With r2SCAN, we obtain for CuAu-ordered CuInSe<sub>2</sub> a mass density of 5.68 g cm⁻³, a signed distance to the hull of all other phases (positive above) of -34 meV atom⁻¹ and an atomization energy per atom of 3.39 eV atom⁻¹. In experiments on CuInSe2 (I-42d), the cohesive energy is 3.239 eV per atom (mass spectrometry). In experiments on CuInSe2 (chalcopyrite, I-42d), the density is 5.77 g/cm³.